First-principles data

We ran r2SCAN on monoclinic La₂PdPtAu [P2₁/m] and found that its average Bader charge of La is 1.52 e, its average Bader charge of Pd is -0.59 e, its average Bader charge of Pt is -1.26 e and its average Bader charge of Au is -1.18 e.